Computed values

We ran GGA-PBEsol on In4AlP4Sb [#44] (remark: doubtful: the gap is so narrow that the bands may be inverted) and found that its average electron effective mass is 0.05 m_0. When Rb3KZn2Pb2 [Pm] is calculated with GGA-PBEsol (remark: doubtful: the gap is so narrow that the bands may be inverted), the average electron effective mass is 0.15 m_0. We ran HSE06+D3 on C2H4N2O2 [P21/c] (at 1.5 GPa) and found that its average electron effective mass is 1.17 m_0. We ran DFT-LDA on AlBN2 [#51] and found that its average electron effective mass is 0.58 m_0. When Na2ZnSiSe4 [I-4] (at 4 GPa) is calculated with MS2, the average electron effective mass is 0.23 m_0. When strontium molybdate [#140] is calculated with r2SCAN meta-GGA, the average electron effective mass is 1.18 m_0. We ran HSE06+D3 on xenon [#225] and found that its average electron effective mass is 0.45 m_0. We ran r²SCAN+rVV10 on Al2B2N3As [#44] and found that its average electron effective mass is 0.50 m_0.